DD-r2SCAN run on m-ZrO2, substitutional vanadium on the Zr site, in its lowest form at each charge (remark: the supercell may bias an open shell's anisotropy; not checked against measurements) finished: strain derivative of the formation energy in charge state 0 under tensile biaxial strain in the (001) plane = 150 meV/%, formation energy change per unit tensile strain under [100] uniaxial stress, defect charge 0 = 38 meV/%
r2SCAN with HSE06 band edges run on tetragonal BaTiO3 (space group P4mm, no. 99), substitutional Rh on the Ba site (Rh_{Ba}) (remark: the perfect host is probably unstable at 0 K; a further charge may be stable) finished: highest stable charge q = 3 e, q_min (lowest stable charge state) = -1 e
r2SCAN+rVV10 run on isolated slab with 8 metal-atom layers built from bulk P42/nmc Hf0.5Zr0.5O2 in the (100) orientation, indexed on a 3.6 × 3.6 × 5.2 Å cell, Hf and Zr in alternate planes, with 5 H2O taken up on each face per 37 Å² cell (remark: not checked against measurements; the bare film is only metastable; it may have no barrier to the lower form; some molecules are loosely bound and turn easily; sensitive to the arrangement of H; only metastable) finished: Δ(E_vac − E_VBM) relative to the bare film (bulk VBM, mean of the two faces) = -1.22 eV
r2SCAN meta-GGA run on amorphous mixed oxide of indium, gallium and zinc in the atomic proportions 2:3:1, In atom (with a share of the trapped electrons; neighbours O at 2.11, 2.21, 2.23, 2.37 and 2.38 Å; nearest metal In at 2.80 Å; 4.42 Å from the defect) at an O vacancy holding one H (charge -1; as H on metal; the missing O was bonded to 3 In and 1 Ga; nearest metals Ga at 2.0 Å, In at 2.3 Å, In at 2.3 Å, In at 2.4 Å and Ga at 2.8 Å) (remark: not checked against measurements; a learned potential made the glass; it may ionize in a larger cell; metals trap two of the electrons, and in HSE06 such forms are almost never as stable as charge +1; includes a lasting rearrangement of the glass; without the cell's charged background, about 0.2 eV higher per unit of positive charge; with the core hole its sign may differ) finished: initial-state In 1s binding energy relative to the average for indium in the defect-free film = -0.18 eV, ΔEB(In 1s, initial state) with respect to the same site in the defect-free cell = -0.21 eV
DD-r2SCAN run on rhombohedral LaAlO3, vacancy–Ca defect pair (V_{O}–Ca_{La}), in its lowest form at each charge (remark: rough, as the host's stress is far from linear; the pair may not be bound; not checked against measurements) finished: minimum eigenvalue of the elastic dipole tensor P(q = -1), electron chemical potential at the VBM (positive for a defect that expands the host) = -7.8 eV, second-largest principal value of the elastic dipole tensor Pij at q = -1 with the Fermi level at the valence band edge (positive sign for expansion) = -2.6 eV, largest elastic dipole eigenvalue at charge -1, Fermi energy at the valence-band maximum (positive if the lattice expands) = -2.1 eV
RPBE//rev-vdW-DF2 run on reaction IrCl(CO)3* → IrCl(CO)2* + CO* on Si-terminated IrSi(011) (axes b < a < c) precovered with 7.6 I per nm², 1.57 nm² cell (remark: no saddle was found on the path) finished: apparent barrier along the proposed path, referenced to the gas-phase reactant = 1.01 eV
rev-vdW-DF2 run on CH3N(CH3)CH2CH(ads) on NiAl(100) with Al termination finished: nearest-neighbour C_ads–Al_surf distance = 2.03 angstrom, nearest-neighbour N_ads–Al_surf distance = 2.13 angstrom, carbon–carbon bond length in the adsorbate = 1.52 angstrom, length of the longest C-N bond within the adsorbed species = 1.53 angstrom
r2SCAN+rVV10//rev-vdW-DF2 run on atomic nitrogen adsorbed on the Mo(110) surface with 2.3 preadsorbed acetylacetonate ligands per nm², 1.75 nm² cell, acac: acetylacetonate (remark: the same calculation in rev-vdW-DF2 missed its lab check on clean surfaces; the layer has a lower arrangement that the search missed; the clean surface's cell may differ in width) finished: adsorption energy relative to that on the clean surface (positive = destabilized) = -0.03 eV
r2SCAN meta-GGA run on Si2N2O (space group Cmc21), Al migration by the interstitial mechanism, path: the lowest for long-range travel along one line, charge +3 (remark: not checked against measurements) finished: lowest principal value of the elastic dipole difference, saddle point minus orientation-averaged ground state (positive = expansive) = 1.5 eV, intermediate principal value of the saddle-point elastic dipole tensor relative to the orientation-averaged ground state (positive = expansive) = 13.0 eV, highest principal value of the activation elastic dipole tensor (saddle point minus orientation-averaged ground state, positive for expansion) = 21.1 eV
r2SCAN+rVV10 run on bare hexagonal La2O3(0001), O atom (in CHO2; bonded to C, and to 2 La of the surface) of reacted HCOOH (split into CHO2 (on La) and H (on O)), coverage 0.83 per nm² (remark: other products may be lower) finished: O-C bond distance = 1.26 angstrom, shortest O–La bond length to the surface = 2.58 angstrom, maximum bond length r_max(O–La_surf) = 2.98 angstrom, perpendicular height above the outermost heavy atom of the adsorbate-free substrate = 1.4 angstrom
RPBE on rescaled rev-vdW-DF2 geometries run on S in place of one Si atom 0.3 Å below the Si-terminated C49-TiSi2(021) surface, axes a < c < b, S relaxes off the site (remark: the same calculation in rev-vdW-DF2 missed its lab check on pure metals; the real surface would probably be partly covered by its own adatoms) finished: formation energy of substitutional S on the Si site relative to H2S(g) − H2(g) and Si(s) = -1.21 eV, segregation energy ΔE_seg referenced to a like site 5.1 Å beneath the surface (negative values favour this site) = -2.21 eV
GGA-PBEsol run on perovskite SrTiO3 with 2 Ca for Sr and 2 Hf for Ti in 8 formula units, one quasi-random cell, stress-free (remark: not checked against measurements; the perovskite cell's tilts and polarity may come from its cation order) finished: ΔEf w.r.t. 0.75 SrTiO3 + 0.25 CaHfO3 (both perovskite) = 96.3 meV per formula unit